Calculated properties

| Crystal | Space group | Case | Method | Remark | Result |
|---|---|---|---|---|---|
| Cs1 F2 O2 P1 | Pnma, no. 62 | - | DFT (r2SCAN) | - | average on-site harmonic force constant for cesium 31 N/m; average on-site harmonic force constant for phosphorus 1095 N/m; average on-site harmonic force constant for oxygen 382 N/m; average on-site harmonic force constant for fluorine 212 N/m |
| H4 Mg1 Rb2 | Pnma, no. 62 | conduction electrons | r2SCAN + spin-orbit coupling | - | Seebeck coefficient at 600 K and a carrier concentration of 1e+18 cm⁻³ -649 μV/K; Seebeck coefficient at 600 K and a carrier concentration of 1e+19 cm⁻³ -450 μV/K; Seebeck coefficient at 600 K and a carrier concentration of 1e+20 cm⁻³ -253 μV/K; Seebeck coefficient at 600 K and a carrier concentration of 1e+21 cm⁻³ -74 μV/K |
| L12 ZrPt₃ | Pm3̄m, no. 221 | p-type carriers | r2SCAN + spin-orbit coupling | The undoped crystal's own electrons and holes change the coefficient by 10 μV/K or more up to 10²⁰ per cm³ at 300 K, up to 10²⁰ at 600 K and up to 10²⁰ at 900 K, and the second set's often at heavier doping and lower temperature too. Those values, of which some even have their sign reversed, hang on the overlap, and on giving electrons and holes the same relaxation time. HSE06 gives these bands no gap | maximum PF/τ at room temperature 0.39 ×10¹⁰ W/(m K² s); maximum PF/τ at 600 K 0.25 ×10¹⁰ W/(m K² s); maximum PF/τ at 900 K 0.83 ×10¹⁰ W/(m K² s) |
| As1 Ca1 Mg1 P1 Sr1 | Cmc2₁, no. 36 | conduction electrons | r2SCAN + spin-orbit coupling | - | maximum PF/τ at room temperature 3.9 ×10¹⁰ W/(m K² s); maximum PF/τ at 600 K 12 ×10¹⁰ W/(m K² s); maximum PF/τ at 900 K 24 ×10¹⁰ W/(m K² s) |
| Zr3O | R32 | - | DFT (r2SCAN) | - | ħω_p,a 1.4 eV; plasma energy along the c axis 2.2 eV |
| Br4 Ga1 Li1 | P2₁/c, no. 14 | p-type carriers | HSE06 + spin-orbit coupling | - | Seebeck coefficient at room temperature and a carrier concentration of 1e+18 cm⁻³ 610 μV/K; Seebeck coefficient at room temperature and a carrier concentration of 1e+19 cm⁻³ 413 μV/K; Seebeck coefficient at room temperature and a carrier concentration of 1e+20 cm⁻³ 230 μV/K; Seebeck coefficient at room temperature and a carrier concentration of 1e+21 cm⁻³ 84 μV/K |
| Ir1 O6 Sr2 Ti1 | C2/m, no. 12 | - | DFT (r2SCAN) | may be too low, without LO-TO splitting | highest phonon frequency ω_max 813 cm^-1 |
| BiTiNbO6 | P1 | - | DFT (r2SCAN) | - | highest LO frequency of the IR-active modes 855 cm^-1 |